Simulation summary

DD-PBE0 on HSE06 geometries run on 4H-SiC (space group P63mc), P on Si's site next to a vacancy of Si, 4H polytype, charge -1, spin 1, on the hexagonal site of Si and the quasi-cubic site of Si, about Cs symmetry, nucleus: C with 3 Si at 1.82 to 1.83 Å, with the most spin, mean of 2 alike finished: isotropic ¹³C hyperfine coupling a = 55.9 MHz, axial ¹³C hyperfine coupling b (A∥ = a + 2b) = 24.1 MHz, net spin on the atom (in its Voronoi cell) = 0.553 electrons
DD-PBE0 on HSE06 geometries run on C (space group Fd-3m), interstitial C, charge +1, spin 1/2, about D2 symmetry, nucleus: C with 4 C at 1.41 to 1.58 Å, 1.41 Å from the atom with the most spin, mean of 4 alike finished: isotropic ¹³C hyperfine coupling a = 19.1 MHz, axial ¹³C hyperfine coupling b (A∥ = a + 2b) = 3.71 MHz, net spin on the atom (in its Voronoi cell) = 0.018 electrons